First-principles data

LiOH·H2O in Pm | r²SCAN+rVV10 | crystal density: 1.57 g/cm^3 | E_hull (compound itself excluded from the hull): 20 meV atom⁻¹ | cohesive energy: 3.76 eV atom⁻¹ [lab value: LiOH(H2O) (C2/m): density 1.5 g/cm³]
Rb2PdP2 in Cmcm | r2SCAN | crystal density: 3.89 g/cm^3 | cohesive energy: 3.10 eV atom⁻¹
tetragonal spinel CuRh2O4 | r2SCAN | crystal density: 7.27 g/cm^3 | E_hull (compound itself excluded from the hull): 19 meV atom⁻¹ | cohesive energy: 4.59 eV atom⁻¹ | Fermi-level density of states: 0.33 per eV per atom
high-temperature Na2Ti3Cl8 | r²SCAN+U | crystal density: 2.46 g/cm^3 | E_hull (compound itself excluded from the hull): 4 meV atom⁻¹